Computed values

Within r2SCAN+rVV10, KSrHfWO6 [F-43m, #216] is found to have a signed spin polarisation of the current (majority +, minority −) of 0.00 %, an rms Fermi velocity of 5.43 10⁵ m/s, a smallest principal value of the plasma frequency tensor of 3.57 eV, a resistivity scaling figure of merit ρ0 × λ of 20.9 10⁻¹⁶ Ω m², a product of bulk resistivity and mean free path along the most favourable axis of 20.9 10⁻¹⁶ Ω m² and a resistivity–mean free path product along the least favorable axis of 20.9 10⁻¹⁶ Ω m². Ba5Ni6O12 (barium nickel oxide) [P1, #1] was studied in r2SCAN+U, where its computed band gap equals 0.6 eV. CaSb2S4(001) [Pnma, #62] was studied in r2SCAN+rVV10, where its surface energy equals 0.4 J m-2. NaCuAl2Te4 [I-42m] was studied in r2SCAN+rVV10, where its computed band gap equals 1.2 eV. Hf4N (hafnium nitride) [Pm-3m, #221] was studied in r²SCAN, where its bulk modulus equals 153 GPa. Within r2SCAN+rVV10, LiHf2S4 [Fd-3m] is found to have a net magnetization of 0.0 μB/atom. Within r²SCAN, the (100) surface plane of Cd2TiSnO6 (cadmium titanium tin oxide) [P2_1/c, #14] is found to have a surface energy of 1.2 J m-2. Within Boltzmann equation in PET-MAD, on a structure that the potential relaxed and DFT didn't, CaBe2As2 (calcium beryllium arsenide) [P-3m1, #164] (temperature: 300, grain: 50) is found to have a mean LTC in 50 nm grains at room temperature from Boltzmann transport calculations using a machine-learned force field of 11.90 W m-1 K-1. ordered ZrTe0.25S2.75 [Pm, #6] was studied in r2SCAN+rVV10, where its volume per atom equals 22 Å3/atom. Within G0W0 with spin-orbit coupling, ordered In2Te3.5Se1.5 [Pm, #6] is found to have a computed band gap of 1.8 eV. Within AMSET without the carriers' screening of phonons (r2SCAN's bands fitted to HSE06's, with spin-orbit coupling), Y3GaTe6 [Cmc21] (temperature: 900, bands: hse06, carriers: holes, doping: 19) is found to have a Seebeck coefficient calculated with AMSET at 900 K and a hole concentration of 10¹⁹ cm⁻³ of 441 uV/K, an AMSET power factor S²σ at optimal hole doping at 900 K of 7.0 μW/(cm K²), a peak thermoelectric power factor (PF) for holes along the most favorable axis calculated with AMSET at 900 K of 9.8 μW/(cm K²), an AMSET peak σS² along the most favorable axis divided by σS² along the least favorable axis at equal p-type doping and 900 K of 2.0 and a figure of merit zT at 900 K and optimal hole doping, using an assumed value of κl of 0.52. YZn5 [P6/mmm] was studied in r²SCAN, where its formation energy equals -0.3 eV per atom. Within r2SCAN's bands fitted to HSE06's (with spin-orbit coupling), orthorhombic ZnAs (temperature: 900, bands: hse06, carriers: holes, doping: 19) is found to have an E_CBM − E_VBM of the bands used (HSE06+SOC) of 0.90 eV. InS (indium sulfide) [Pnnm, #58] was studied in r²SCAN, where its net magnetization equals 0.0 μB/atom. In2SiSe [I-42d, #122] (start: r²SCAN, carriers: electrons) was studied in G0W0@r2SCAN, where its G₀W₀ conduction-band effective mass in the light-mass direction equals 0.07 mₑ, its electron effective mass m* from one-shot GW along the axis of largest mass equals 0.08 mₑ, its assured electron density-of-states effective mass (G0W0) equals 0.07 mₑ, its G0W0 Fermi surface complexity factor for electrons equals 0.9 and its assured Fermi surface complexity factor for electrons from G0W0 equals 0.9. Within rev-vdW-DF2, the Sc-Cd-Bi compound ScCdBi [P4/nmm, #129] is found to have a volume per atom of 25 Å3/atom. ordered GeSe0.5S0.5 [Pmc2_1, #26] (temperature: 900, bands: hse06, carriers: electrons, doping: 19) was studied in r2SCAN's bands fitted to HSE06's (with spin-orbit coupling), where its E_CBM − E_VBM of the bands used (HSE06+SOC) equals 1.51 eV. Cd3ZnS4 [P63mc] was studied in G0W0 with spin-orbit coupling, where its computed band gap equals 2.6 eV. La2Cu2O5 (lanthanum copper oxide) [Pnma, #62] was studied in r2SCAN+U (remark: the magnetic order is undecided), where its site magnetic moment (max.) equals 0.62 μ_B, its magnetic polarization J equals 0.00 T and its E(lowest non-FM order) − E(FM) equals -83 meV per magnetic atom. Hg4Ni4OF13 [F-43m, #216] was studied in r2SCAN, for the best-conducting or the mean polarisation, where its photon energy at which the interband ε2 reaches 1 for the best-conducting or the mean polarization equals 0.93 eV and its energy ħω_pl of the lowest plasma resonance (highest-conductivity or mean polarisation) equals 0.81 eV. Ca2FeTaO6 [R3] was studied in r2SCAN+U+rVV10, where its elastic shear modulus equals 83 GPa and its modulus of elasticity in tension equals 213 GPa. Cs3Li2ScF8 [P-3m1] was studied in r²SCAN, where its formation energy equals -3.4 eV per atom. CaMg(O2)2 [R-3, #148] was studied in r2SCAN+rVV10, where its net magnetization equals 0.0 μB/atom. Hf2BN [R-3m, #166] was studied in r²SCAN, where its elastic shear modulus equals 136 GPa and its modulus of elasticity in tension equals 339 GPa.